Simulation summary

When SrRhGe3 (I4mm) is calculated with hybrid DFT (HSE06) (remark: doubtful: it includes the strain energy of another functional's geometry), the formation energy is -0.6 eV per atom.